DFT results

[GGA-PBE] tetragonal Ni-Cu-Al compound NiCuAl₂ (P4/mmm), (110) surface, 10.4 Å thick layer: nearest-neighbor distance averaged over all atoms = 2.494 Å, slab thickness between the outermost nuclei = 8.466 Å, separation of the closest pair of atoms = 2.412 Å